Simulation summary

PBE+D3(BJ) gives InGaSe2 (P-3m1) a calculated band-gap energy of 0.42 eV.
mBJ predicts that orthorhombic ordered Sn0.25Si0.75O2 (Immm) has a hole effective mass mh* harmonically averaged over directions of 1.528 mₑ.